Simulation summary

crystal, symmetry, method, remark, net spin moment [μB/atom]
NiMo3Te4, "P-1, no. 2", DFT-PBE, -, 0.00
Lu3GeB, "Pm-3m, no. 221", DFT-r2SCAN, -, 0.00
SCl3F, I-42m, r2SCAN+D4, -, 0.00
Li6BeON2, R-3m, DFT-HSE06, -, 0.00
NaBiV2O6, I4mm, DFT-r2SCAN, -, 0.00
Ti3O4, "I4/mmm, no. 139", DFT-r2SCAN, -, 0.00
SmReB2, "Pnma, no. 62", DFT-r2SCAN, 4f moments left out, 0.00
K3AgNiO3, "I4mm, no. 107", DFT-r2SCAN, -, 0.00